Calculated properties

| compound | symmetry | case | method | remark | result |
|---|---|---|---|---|---|
| clean (0001) face of Al2O3 in the alpha phase | - | O atom (bonded to C, and to Al of the surface; one of 2 alike) of intact adsorbed CoCp(CO)2, coverage 0.73 per nm² | r2SCAN on r2SCAN+rVV10 geometries | less sure, as electrons probably drifted into a level that the hole pulls down | O Bader charge (core-hole state, incl. hole charge) -0.77 e; Bader electrons gained by the adsorbate upon core-hole creation (overestimates the charge transfer) 0.12 |
| clean (110) surface of molybdenum | - | O atom (bonded to H and C, and to Mo of the surface) of intact adsorbed tBuCOOH, coverage 0.89 per nm² | r2SCAN on r2SCAN+rVV10 geometries | - | Bader charge on O in the ground state -1.21 e; O Bader charge (core-hole state, incl. hole charge) -0.84 e; Bader electrons gained by the adsorbate upon core-hole creation (overestimates the charge transfer) 0.55 |
| hydroxylated α-cristobalite SiO2(101) (single silanols, 4.9 OH/nm²) | - | surface O atom (bonded to H and Si, and to Hf of the adsorbate; level with the adsorbate-free surface's top heavy atom) beside the adsorbed product of the step O-Hf(C5H5)(NMe2)2* → O-Hf(C5H5)(NMeCH2)* + HNMe2 (earlier: HfCp(NMe2)3 binds at O-H and loses NMe2 as HNMe2), coverage 0.61 per nm² | r2SCAN on r2SCAN+rVV10 geometries | the product may have lower forms | Bader charge on O in the ground state -1.47 e; O Bader charge (core-hole state, incl. hole charge) -1.05 e |
| added oxygen atom in amorphous Ti42Si8N50 | - | in one cell, at the highest saddle of the easiest endless path, with nearby atoms Ti 2.01, Si 2.02, Ti 2.03 Å away | r2SCAN meta-GGA | a learned potential made the glass | Bader charge QB of oxygen -1.33 e; approximate partial volume of O 3.7 Å3; maximum atomic displacement in the host (occurring for Ti) 0.26 Å |
| ZnGaInO4 | P2/m | Sn replacing Ga adjacent to an interstitial F atom, Ga and Zn ordered in rows, charge 0, atom: O with 1 Ga at 1.91 Å, 2 Zn at 2.04 to 2.05 Å and 1 Sn at 2.14 Å, 2.1 Å from the defect | r2SCAN meta-GGA | - | ground-state Bader charge of O -1.30 e; Bader charge difference Δq of O (defective minus pristine crystal) 0.00 e |
| a-HfO2 with OH coverage of 6.7 nm⁻² | - | surface O atom (bonded to H and 2 Hf; 1.3 Å below the surface's top heavy atom; one of 5 alike) | r2SCAN on r2SCAN+rVV10 geometries | one small patch, and a learned potential made the glass | Bader charge on O in the ground state -1.31 e; O Bader charge (core-hole state, incl. hole charge) -0.96 e; initial-state O 1s CLS range over like atoms (max − min) 0.46 eV |
| hydroxyl-covered monoclinic ZrO2(-111) with a bridging OH density of 4.5 × 10¹⁴ cm⁻² | - | surface O atom (bonded to O and 3 Zr; 2.7 Å below the adsorbate-free surface's top heavy atom) beside reacted XeF2 (split into Xe (with no bond to the surface) and 2 × F (on Zr)), coverage 0.75 per nm² | r2SCAN on r2SCAN+rVV10 geometries | other products may be lower | Bader charge on O in the ground state -0.76 e; O Bader charge (core-hole state, incl. hole charge) -0.46 e |
| (2×2)-O/Ru(0001) (0.25 ML, hcp hollow) | - | O atom (in O2Ru; bonded to Ru) of reacted RuO4 (split into O2Ru (on Ru) and 2 × O (on Ru)), coverage 0.99 per nm² | r2SCAN on r2SCAN+rVV10 geometries | other products may be lower | Bader charge on O in the ground state -0.58 e; O Bader charge (core-hole state, incl. hole charge) -0.49 e; Bader electrons gained by the adsorbate upon core-hole creation (overestimates the charge transfer) 0.98 |
| clean RuAl(110) slab | - | O atom (bonded to C, and to Ru of the surface; one of 3 alike) of intact adsorbed tricarbonyl(2,3-dimethylbutadiene)ruthenium, coverage 1.00 per nm² | r2SCAN on r2SCAN+rVV10 geometries | at best metastable, as a reacted form is lower | Bader charge on O in the ground state -1.14 e; O Bader charge (core-hole state, incl. hole charge) -0.76 e; Bader electrons gained by the adsorbate upon core-hole creation (overestimates the charge transfer) 0.87; initial-state O 1s CLS range over like atoms (max − min) 0.07 eV |
| clean TiN(100) slab | - | O atom (bonded to C, and to Ti of the surface; O-C 1.23 Å, O-surface Ti 2.11 Å) of intact adsorbed Mo(CO)6, coverage 0.86 per nm² | r2SCAN on r2SCAN+rVV10 geometries | - | Bader charge on O in the ground state -1.24 e; O Bader charge (core-hole state, incl. hole charge) -0.79 e; Bader electrons gained by the adsorbate upon core-hole creation (overestimates the charge transfer) 0.87 |
| TiN(001)/a-SiO2/TiN(001) MIM structure with 1.7 added oxygen atoms per nm² | - | O atom (bonded to 2 Si at 1.71 Å and 1 Ti at 2.19 Å; 2.1 Å into the amorphous SiO2 from the electrode's outer plane) in a stack | r2SCAN meta-GGA | one small model of the interface | Bader charge on O in the ground state -1.66 e; increase in electron population on the core-hole atom from states within about 1 eV of the Fermi energy 0.00 |
| hydroxylated bixbyite In2O3(111), with 3.4 bridging OH per nm² | - | surface O atom (bonded to In, and to Mo of the adsorbate; 0.8 Å above the adsorbate-free surface's top heavy atom) beside the adsorbed product of the step O-H* + MoO2Cl2 → O-MoO2Cl* + HCl, coverage 0.56 per nm² | r2SCAN on r2SCAN+rVV10 geometries | the product may have lower forms | Bader charge on O in the ground state -0.92 e |
| ZnO | - | Al replacing Zn adjacent to a Zn vacancy defect, charge -1 | r2SCAN meta-GGA | - | O Bader charge (one atom, 1.2 Å from the defect center) -1.43 e; q_Bader(O) averaged over 2 atoms 2.4 Å from the defect center -1.44 e; q_Bader(Zn) averaged over 2 atoms 2.7 Å from the defect center 1.27 e; O Bader charge (one atom, 2.7 Å from the defect center) -1.24 e; Zn Bader charge (one atom, 2.8 Å from the defect center) 1.27 e; O Bader charge (one atom, 2.8 Å from the defect center) -1.25 e |
| bare Ta(110) | - | O atom (in C2H5O; bonded to C, and to 3 Ta of the surface) of reacted EtOH (split into C2H5O (on Ta) and H (on Ta)), coverage 0.81 per nm² | r2SCAN on r2SCAN+rVV10 geometries | other products may be lower | Bader charge on O in the ground state -1.27 e; O Bader charge (core-hole state, incl. hole charge) -0.80 e; Bader electrons gained by the adsorbate upon core-hole creation (overestimates the charge transfer) 0.42 |
| clean (111) surface of copper | - | O atom (bonded to S, and to Cu of the surface) of intact adsorbed SO2, coverage 1.14 per nm² | r2SCAN on r2SCAN+rVV10 geometries | - | Bader charge on O in the ground state -1.21 e; O Bader charge (core-hole state, incl. hole charge) -0.78 e; Bader electrons gained by the adsorbate upon core-hole creation (overestimates the charge transfer) 0.74 |
| zircon (ZrSiO4) | - | Zr vacancy defect, charge -2, atom: O with 1 O at 1.49 Å, 1 Si at 1.71 Å and 1 Zr at 2.38 Å, 2.3 Å from the defect | r2SCAN meta-GGA | - | ground-state Bader charge of O -0.85 e; Bader charge difference Δq of O (defective minus pristine crystal) 0.63 e |
| 4H-SiC | P63mc | interstitial N atom adjacent to an interstitial O atom, 4H polytype, charge +1, on the C site with 4 Si at 1.89 Å, atom: O with 1 C at 1.46 Å and 2 Si at 1.68 to 1.73 Å, part of the defect | r2SCAN meta-GGA | - | ground-state Bader charge of O -1.49 e |
| sinoite (Si2N2O) | - | C replacing N, charge -1, atom: O with 2 Si at 1.60 to 1.65 Å, 2.8 Å from the defect | r2SCAN meta-GGA | - | ground-state Bader charge of O -1.65 e; Bader charge difference Δq of O (defective minus pristine crystal) -0.01 e |
| Ge(100)-(2×1), with one OH and one H on each dimer, and every OH on the same side of the row | - | O atom (in ClMoO2; bonded to Mo; one of 2 alike) of the adsorbed product of the step O-H* + MoO2Cl2 → O-MoO2Cl* + HCl, coverage 0.78 per nm² | r2SCAN on r2SCAN+rVV10 geometries | the product may have lower forms; less sure, as electrons probably drifted into a level that the hole pulls down | O Bader charge (core-hole state, incl. hole charge) -0.53 e; Bader electrons gained by the adsorbate upon core-hole creation (overestimates the charge transfer) 0.41 |
| rutile SnO2 | P42/mnm | Ca on Sn's site, charge -2 | r2SCAN meta-GGA | - | q_Bader(O) averaged over 6 atoms 2.2 Å from the defect center -1.30 e; q_Bader(Sn) averaged over 2 atoms 3.2 Å from the defect center 2.58 e; q_Bader(O) averaged over 4 atoms 3.6 Å from the defect center -1.30 e; q_Bader(Sn) averaged over 3 atoms 3.7 Å from the defect center 2.57 e |
| bare Si(100), with buckled dimers (p(2×2)) | - | O atom (in C2H5O; bonded to C, and to Si of the surface) of reacted Si(OEt)4 (split into C6H15O3Si (on Si) and C2H5O (on Si)), coverage 0.85 per nm² | r2SCAN on r2SCAN+rVV10 geometries | other products may be lower | Bader charge on O in the ground state -1.40 e; O Bader charge (core-hole state, incl. hole charge) -0.82 e; Bader electrons gained by the adsorbate upon core-hole creation (overestimates the charge transfer) 0.19 |
| clean AlN(10-10) slab | - | O atom (in ClMoO2; bonded to Mo) of reacted MoO2Cl2 (split into ClMoO2 (on Al and N) and Cl (on Al)), coverage 1.08 per nm² | r2SCAN on r2SCAN+rVV10 geometries | other products may be lower | Bader charge on O in the ground state -0.75 e; O Bader charge (core-hole state, incl. hole charge) -0.49 e; Bader electrons gained by the adsorbate upon core-hole creation (overestimates the charge transfer) 0.51 |
| distorted, bare (100) slab of cubic TaN | - | O atom (bonded to Mo, and to Ta of the surface; one of 2 alike) of intact adsorbed MoO2Cl2, coverage 0.65 per nm² | r2SCAN on r2SCAN+rVV10 geometries | the thin slab distorts; the surface is metastable, as it has a lower form | Bader charge on O in the ground state -1.02 e; O Bader charge (core-hole state, incl. hole charge) -0.70 e; Bader electrons gained by the adsorbate upon core-hole creation (overestimates the charge transfer) 0.79 |
| gaseous tetraethoxysilane (Si(OEt)4) | - | O atom (bonded to C and Si; one of 4 alike), isolated molecule | r2SCAN on r2SCAN+rVV10 geometries | - | Bader charge on O in the ground state -1.40 e; O Bader charge (core-hole state, incl. hole charge) -0.78 e |
| ZrHfO4 | Pc | W replacing Hf adjacent to a Zr vacancy defect, polar orthorhombic phase, Hf and Zr in alternate (001) planes, charge -2, atom: O with 1 W at 1.78 Å and 1 Zr at 2.25 Å, 1.8 Å from the defect | r2SCAN meta-GGA | - | ground-state Bader charge of O -0.99 e; Bader charge difference Δq of O (defective minus pristine crystal) 0.33 e |
| TiSi2 | Cmcm | migration of the O interstitial, at the highest saddle for diffusion within the (010) plane, O next to 3 Si and 1 Ti | r2SCAN meta-GGA | - | QTAIM atomic charge q(O) -1.74 e; oxygen atomic volume V from Bader partitioning 10.1 Å3 |